formula, space group, case, theory, remark, result
Sc₃In₃ZrSe₈, R3̄m, Sc_Zr, DFT-HSE06, -, charge-state transition level (-/0) referenced to the VBM 0.00 eV; charge-state transition level (-/0) under the CBM 0.29 eV
BiInS₃, Pnma, S_Bi, r2SCAN+rVV10 with HSE06 band edges, further charges may be stable, "ZPL position for hole capture by a center of charge -1 1.11 eV; Franck–Condon shift for hole capture at charge -1 0.39 eV; ⟨ħω⟩ (h⁺ capture, initial q = -1) 19 meV; lower bound on the electron–phonon coupling strength (Huang–Rhys S) for hole capture at defect charge -1 20.3; classical barrier ΔE_b for non-radiative hole capture in the -1 charge state 0.34 eV; PL peak position for radiative hole capture by the -1 charge state 0.72 eV"